First-principles data

rev-vdW-DF2 gives a bilayer of GaSe-type GaInTe2 (Te-In-Ga-Te from the bottom) on GaSe-type GaInTe2 (Te-Ga-In-Te from the bottom) in AbbA CbbC stacking (stacking sequence read from the bottom up, capital letters denote anions) (remark: not checked against measurements) an interlayer C-mode frequency (rigid-layer approximation) of 12.9 cm-1 and an interlayer breathing mode of rigid layers of 20.1 cm-1.